Computed values

Task: estimate the r²SCAN result for iridium boride (IrB2) (Pmmn).
Answer: lattice constant a 3.154 Å, lattice constant b 4.531 Å, lattice constant c 4.022 Å, density 12.35 g/cm³ and mean distance to the nearest neighbour 1.925 Å

Q: What does HSE06 give for B2Al4P5As (P3m1) ((0001) biaxial strain, ε = +1.5%)?
A: The lattice constant a is 3.724 Å, the lattice constant c is 18.29 Å, the density is 2.716 g/cm³, the mean distance to the nearest neighbour is 2.209 Å, the shortest distance from P to its first shell of neighbours is 1.969 Å and the longest distance from P to its first shell of neighbours is 2.371 Å.

Task: estimate the HSE06 result for Sr4Al6O12Te (I-43m).
Answer: lattice constant a 9.388 Å, density 3.339 g/cm³ and mean distance to the nearest neighbour 1.946 Å

Q: What does r²SCAN give for mercury beryllium sulfide (HgBe4S5) (I-4m2) (uniaxial strain ε = -1% along [110])?
A: The lattice constant a is 3.520 Å, the lattice constant c is 26.27 Å, the density is 4.050 g/cm³, the mean distance to the nearest neighbour is 2.159 Å, the shortest distance from Be to its first shell of neighbours is 2.105 Å and the longest distance from Be to its first shell of neighbours is 2.133 Å.